Co3PdB2 [Fmm2, No. 42], ferromagnetic by PBEsol → unit cell dimension a 4.329 Å, unit-cell parameter b 7.199 Å, lattice parameter c 7.123 Å, crystallographic density Dx 9.121 g/cc, average nearest-neighbor distance 2.147 Å